Simulation summary

When perovskite-type LaAlO3 ((001)-oriented film under +2% biaxial strain, space group Imma) is calculated with r2SCAN+rVV10 (remark: not checked against measurements), the share of O in the valence band edge is 0.96, the share of La in the conduction band edge is 0.88 and the share of O in the conduction band edge is 0.12.

When the Ruddlesden-Popper phase Sr2TiO4 (biaxially strained (001) film, ε = +0.5%, space group I4/mmm) is calculated with r2SCAN+rVV10 (remark: not checked against measurements), the share of O in the valence band edge is 0.98 and the share of Ti in the conduction band edge is 0.95.

We ran r2SCAN+rVV10 on Ruddlesden-Popper Sr4Ti3O10 with 4 Sr replaced by Ca per 2 formula units (lowest arrangement found, stress-free, space group Aea2) (remark: not checked against measurements; the Ruddlesden-Popper cell can't hold tilts that may lower it) and found that its share of O in the valence band edge is 0.98 and its share of Ti in the conduction band edge is 0.93.

We ran r2SCAN+rVV10 on a periodically repeated stack of (001)-oriented TiO2 and SnO2 layers on a common anatase lattice ((m, n) = (1, 1) cation layers, stress σ = 0, space group I-4m2) (remark: not checked against measurements) and found that its share of O in the valence band edge is 0.98 and its share of Ti in the conduction band edge is 0.98.

We ran r2SCAN+rVV10 on La-doped rutile TiO2 with 2 La replacing Ti and 1 O vacancy per 8 formula units (lowest-energy config. found, fully strained (110) epi film on SnO2, SG P1) (remark: not checked against measurements; the rutile cell is probably only metastable; the rutile cell is partly reconstructed; for one orientation of the dopants) and found that its share of O in the valence band edge is 0.96, its share of Ti in the conduction band edge is 0.92 and its share of O in the conduction band edge is 0.07.

We ran r2SCAN+rVV10 on perovskite CdTiO3 (stress-free, space group Pna21) (remark: not checked against measurements) and found that its share of O in the valence band edge is 0.89, its share of Cd in the valence band edge is 0.09 and its share of Ti in the conduction band edge is 0.95.

We ran r2SCAN+rVV10 on perovskite-type GdScO3 (biaxially strained (001) film, ε = +1%, space group P21/m) (remark: not checked against measurements; 4f levels left out) and found that its share of O in the valence band edge is 0.95, its share of Sc in the conduction band edge is 0.80, its share of Gd in the conduction band edge is 0.12 and its share of O in the conduction band edge is 0.08.

We ran r2SCAN+rVV10 on perovskite-phase SrTiO3 with Zr occupying 1 of the Ti sites in 4 formula units (P1 film, (001) orientation, epitaxially clamped to SrMoO3) (remark: not checked against measurements; for one orientation of the dopants) and found that its share of O in the valence band edge is 0.97, its share of Ti in the conduction band edge is 0.90 and its share of O in the conduction band edge is 0.08.